formula & space group & system & functional & remark & result & lab value \\
\hline
rocksalt cadmium oxide & - & - & rev-vdW-DF2 & - & formation enthalpy -1.2 eV per atom & formation enthalpy -258.2 kJ/mol, or -1.338 eV/atom (monteponite) \\
NdNi2Ge2 (100) & I4/mmm, No. 139 & 8.1 Å thick film & GGA-PBEsol & - & net magnetic moment μ 0.7 Bohr magnetons per atom & - \\
NpI$_{3}$ (neptunium triiodide) & Cmcm, #63 & - & HISS & - & net magnetic moment μ 1.0 Bohr magnetons per atom & - \\
Cd$_{3}$S$_{2}$Se & Immm, #71 & neutral vacant cadmium site (site 1 of 2), 30-atom cell, from the pure elements & SevenNet-0 (machine-learned potential) & - & energy of formation 1.5 eV & - \\
lanthanum copper oxide (LaCuO$_{3}$) & R-3c, #167 & - & r2SCAN meta-GGA & - & electronic DOS in a window of about ±0.4 eV centered on the Fermi energy 0.248 states/eV per atom & - \\
intermetallic Au$_{3}$AgSn$_{3}$(0001) & R-3, #148 & 11.5 Å film & r2SCAN meta-GGA & - & surface formation energy 0.4 J m-2 & - \\
TaSn$_{3}$S$_{4}$Se$_{4}$ & P2/m, #10 & bromine replacing selenium (next to 3 Sn), 1 in 8 & optB88-vdW & - & electronic DOS in a window of about ±0.4 eV centered on the Fermi energy 0.280 states/eV per atom & - \\
BiSO & I4/mmm, #139 & neutral vacant oxygen site, 30-atom cell, from the pure elements & HSE06 hybrid DFT & doubtful: it includes the strain energy of another functional's geometry & energy of formation 3.4 eV & - \\
InAlAsSb & P3m1 & (11-20) surface, 4.3 Å film & HSE06 hybrid DFT & - & theoretical smallest valence-to-conduction band gap at the same k-point 2.316 eV & - \\
hafnium silicide (Hf$_{3}$Si) & - & (100) thin film, about 11 Å thick, with Mn for the outermost Hf & HSE06 hybrid DFT & - & electron work function 3.9 eV & - \\
W2Mo2S5Te3 & P3m1 & neutral W vacancy (next to 3 S and 3 Te), 48-atom cell, from the pure elements & DFT-LDA & doubtful: it includes the strain energy of another functional's geometry & energy of formation 3.4 eV & - \\
Cs$_{2}$SnCl$_{3}$Br & I4mm, #107 & antimony replacing tin, 1 in 5 & r2SCAN meta-GGA & - & total magnetic moment per cell 1 Bohr magnetons; largest on-site spin moment 0.369 Bohr magnetons & - \\